First-principles data

Within r2SCAN+rVV10, a freestanding sheet of ordered GeSe0.5Te0.5 (strained +6% along both in-plane axes) is found to have an E_vac − E_CBM of 3.95 eV.